Simulation summary

the reaction Ir(C2H4)2(Cp)* → Ir(C2H4)2* + (Cp)* on Ir(211) precovered with 1.6 (Cp) per nm² (1.82 nm² cell) was studied in harmonic transition-state theory on rev-vdW-DF2 (remark: this method missed its lab check on clean surfaces' barriers; an adsorbate's ring lies on the surface, and has nearly left its metal; the barrier may be too high, as the path starts above the reactants' lowest state; the saddle has no imaginary mode on a rigid slab; may be too fast, as any rise to the separated fragments isn't counted), where its log10(k_1/s⁻¹), forward step, T = 200 °C equals 10.9, its log10(k_1/s⁻¹), forward step, T = 300 °C equals 11.2 and its log10(k_1/s⁻¹), forward step, T = 400 °C equals 11.5.

Within harmonic transition-state theory on rev-vdW-DF2, the reaction SiH2I2* → SiHI2* + H* on Si-terminated CoSi2(111) precovered with 1.3 iPr-amd per nm² (1.49 nm² cell, iPr-amd: N,N'-diisopropylacetamidinate) (remark: this method missed its lab check on clean surfaces' barriers; the barrier may be too low, as DFT didn't follow the whole path) is found to have a log10(k_1/s⁻¹), forward step, T = 200 °C of 8.4, a log10(k_1/s⁻¹), forward step, T = 300 °C of 9.2, a log10(k_1/s⁻¹), forward step, T = 400 °C of 9.8, a log10 of the reverse rate constant in s⁻¹ at 300 °C, per site at unit coverages of 1.6 and a log10(reaction probability per collision from the gas) at 300 °C, site blocking by the layer ignored of -3.1.

Al(acac)I2(a) → AlI₂(a) + acac(a) on Al-terminated NiAl(100) (acac: acetylacetonate) was studied in harmonic transition-state theory on r²SCAN+rVV10//rev-vdW-DF2 (remark: the same calculation in rev-vdW-DF2 missed its lab check on barriers; a lower path, on which other bonds change too, may exist; only an estimate, as no saddle converged), where its log10(k_1/s⁻¹), forward step, T = 200 °C equals 0.8, its log10(k_1/s⁻¹), forward step, T = 300 °C equals 3.0, its log10(k_1/s⁻¹), forward step, T = 400 °C equals 4.5 and its common logarithm of the reaction probability per molecule striking the surface from the gas at 300 °C equals 0.0.

Within harmonic transition-state theory on r²SCAN+rVV10//rev-vdW-DF2, the reaction Ru(CH2CHCHCH2)(PhEt)* → Ru(cyclo[C(CHCH3)CHCHCHCHCH])(CH2CHCHCH2)* + H* on Ru(0001) precovered with 7.5 H per nm² (1.59 nm² cell, PhEt: ethylbenzene) (remark: the same calculation in rev-vdW-DF2 missed its lab check on clean surfaces' barriers; a bond is so stretched that an adsorbate may be little more than its pieces; may be too fast, as any rise to the separated fragments isn't counted) is found to have a log10(k_1/s⁻¹), forward step, T = 200 °C of 8.7, a log10(k_1/s⁻¹), forward step, T = 300 °C of 9.3 and a log10(k_1/s⁻¹), forward step, T = 400 °C of 9.7.